First-principles data

Crystal  Symmetry  Method  Electron population outside the atomic regions per formula unit
Ni3SrBa  P3m1, trigonal  r2SCAN+rVV10  0.06